ScSbTe(100) surface (I4/mmm), 4.1 Å thick
functional: WC
remark: doubtful: it includes the strain energy of another functional's geometry
surface energy: 0.47 J/m²

Pt2GeBi(010) surface (Pbcm), 10.9 Å thick
functional: DFT (r2SCAN)
remark: doubtful: it includes the strain energy of another functional's geometry
surface energy: 0.72 J/m²